DFT results

KAlAs2O7 (P-1) | r²SCAN | bulk modulus B: 58 GPa
orthorhombic Ag(OH)F (P212121, orthorhombic) | r²SCAN | energy offset ΔE to the next same-spin valence band: 0.45 eV
FeBO3 (P63/mmc) | r2SCAN+U | n(Fe 3d) per atom summed over filled states: 5.6 | VBM-referenced center of mass of the occupied Fe 3d partial DOS: -6.56 eV | n(B 2p) per atom summed over filled states: 1.0 | VBM-referenced center of mass of the occupied B 2p partial DOS: -5.30 eV | n(O 2p) per atom summed over filled states: 5.1 | VBM-referenced center of mass of the occupied O 2p partial DOS: -3.66 eV
orthorhombic ScPt (Pnma, orthorhombic) | r²SCAN | modulus of rigidity: 39.1 GPa | Young's modulus: 107 GPa | Poisson ratio: 0.36 | density: 10.8 g/cm^3 | modulus of hydrostatic compression: 125 GPa | universal anisotropy factor A_U: 0.56
rhombohedral InZr4S8 (R-3m, rhombohedral) | r2SCAN+rVV10 | imaginary part of the dielectric constant due to interband transitions at 3 eV: 8.1 | imaginary part of the dielectric constant due to interband transitions at 5 eV: 5.1
K3Tm(PO4)2 (P21/m) | r²SCAN | n(K 3p) per atom summed over filled states: 6.0 | VBM-referenced center of mass of the occupied K 3p partial DOS: -11.41 eV | n(Tm 5d) per atom summed over filled states: 1.2 | VBM-referenced center of mass of the occupied Tm 5d partial DOS: -3.46 eV | n(P 3p) per atom summed over filled states: 1.1 | VBM-referenced center of mass of the occupied P 3p partial DOS: -4.76 eV
monoclinic RbTlAgCl3 (P21/m, monoclinic) | r2SCAN+rVV10 | calculated minimum direct band gap: 2.85 eV | calculated band gap in the presence of spin-orbit coupling: 2.73 eV
tetragonal niobium digermanide (I4/mmm, tetragonal) | r²SCAN | imaginary part of the dielectric constant due to interband transitions at 0.5 eV: 13 | imaginary part of the dielectric constant due to interband transitions at 0.75 eV: 20 | imaginary part of the dielectric constant due to interband transitions at 1 eV: 23 | imaginary part of the dielectric constant due to interband transitions at 1.25 eV: 33 | imaginary part of the dielectric constant due to interband transitions at 1.5 eV: 34 | imaginary part of the dielectric constant due to interband transitions at 2 eV: 23